formula & case & method & remark & ΔBE(Ti 2p3/2) vs. the substrate peak [eV] \\
\hline
clean (001) face of TiSi$_{2}$ in the C54 structure & surface Ti atom (bonded to 7 Si, and to C and Co of the adsorbate; 0.1 Å below the adsorbate-free surface's top heavy atom) beside intact adsorbed CoCp(CO)2, adsorbate coverage of 0.64 per nm² & RPBE ΔSCF on r2SCAN+rVV10 geometries & its lab check passed, but had no case like this; the thin slab distorts; the surface is metastable, as it has a lower form; at best metastable, as a reacted form is lower; a bond of the surface opens & 0.49 \\
bare, unpassivated (100) TiN & surface Ti atom (bonded to 5 N, and to I of the adsorbate; 0.1 Å below the adsorbate-free surface's top heavy atom) beside intact adsorbed EtI, adsorbate coverage of 0.86 per nm² & PBEsol ΔSCF on r2SCAN+rVV10 geometries & its lab check passed, but had no case like this & 0.06 \\